DFT results

- H₂K₂N (space group C2), (201̄) surface: r2SCAN+rVV10 (remark: perhaps lowered by a distortion) surface energy 0.14 J m⁻²
- BiTi6S13Cl (space group R-3), (0001) surface: r2SCAN+rVV10 surface energy 0.13 J m⁻²
- CuInNiPd (space group Pmmm), (011) surface, no spin: r²SCAN surface energy 1.50 J m⁻²
- Sc2B3C (space group P6/mmm), (0001) surface: r²SCAN surface energy 3.02 J m⁻²
- LaY3Hf2Ta2N10 (space group P1), (012) surface: r²SCAN surface energy 1.55 J m⁻²
- Se4N4 (space group C2/c), (20-1) surface: r2SCAN+rVV10 surface energy 0.23 J m⁻²
- CrLa₂O₆Ru (space group P2₁/c), (100) surface: r²SCAN surface energy 1.37 J m⁻²
- FeNiSn (space group Cmcm), (001) surface: r²SCAN surface energy 1.17 J m⁻²
- Zr4W3Mo3Re2 (space group C2/m), (11-1) surface: r²SCAN surface energy 3.06 J m⁻²
- Ac₂Ce₂O₇ (space group Fd3̄m), (110) surface: r2SCAN+rVV10 surface energy 1.17 J m⁻²
- HfLaO₇SrTa (space group Imma), (010) surface: r²SCAN surface energy 1.29 J m⁻²
- Ge₃VW₄ (space group I4/mcm), (101) surface: r²SCAN surface energy 1.82 J m⁻²
- IrPt3Ge4 (space group P21/m), (001) surface: r²SCAN surface energy 1.26 J m⁻²
- BaO₄Tm₂ (space group Pnma), (410) surface: r²SCAN surface energy 1.25 J m⁻²
- Pt₇Sc (space group Fm3̄m), (110) surface: r²SCAN surface energy 1.92 J m⁻²
- MgO₅Zn₄ (space group Pna2₁), (130) surface: r²SCAN surface energy 1.22 J m⁻²
- Ba₂H₄Pd (space group P2₁/m), (101̄) surface: r2SCAN+rVV10 surface energy 0.56 J m⁻²
- Li2HgAl2S5 (space group C2), (001) surface: r²SCAN surface energy 0.49 J m⁻²
- Ge₅Pt₃Sm₂ (space group Ibam), (021) surface: r²SCAN surface energy 1.03 J m⁻²
- Cu₂O₂Sr (space group Immm), (011) surface: r²SCAN surface energy 0.58 J m⁻²
- N₂O₃Si₃ (space group Ima2), (110) surface: r²SCAN (remark: may be polar) surface energy 2.54 J m⁻²
- ThCu2As2 (space group P-3m1), (0001) surface: r²SCAN surface energy 0.48 J m⁻²
- SrCaZrTiN4 (space group P4mm), (110) surface: r²SCAN surface energy 1.38 J m⁻²
- Mo₂O₈PbSr (space group I4̄), (100) surface: r2SCAN+rVV10 surface energy 0.88 J m⁻²
- tetragonal tantalum metal (space group P4₂/mnm), (101) surface: r²SCAN surface energy 2.72 J m⁻² [lab value: Ta (bcc, Im-3m): mean surface energy = 2.8 J/m²]
- Sn2TeS (space group P21/m), (10-1) surface: r2SCAN+rVV10 (remark: perhaps lowered by a distortion) surface energy 0.35 J m⁻²
- NaGdAg3Ir3(SO4)8 (space group C2), (111) surface: r²SCAN surface energy 0.61 J m⁻²
- KNO₂Sc₂ (space group P3̄m1), (011̄2) surface: r2SCAN+rVV10 surface energy 1.01 J m⁻²
- CN₄Ta₅ (space group P6̄m2), (101̄0) surface: r²SCAN surface energy 3.04 J m⁻²
- AgBi₂O₄ (space group P4/ncc), (100) surface: r²SCAN surface energy 0.34 J m⁻²
- Ga₂GeNi₃ (space group P6̄m2), (0001) surface, no spin: r²SCAN surface energy 1.49 J m⁻²
- CoMnSc (space group Imma), (031) surface: r²SCAN surface energy 1.91 J m⁻²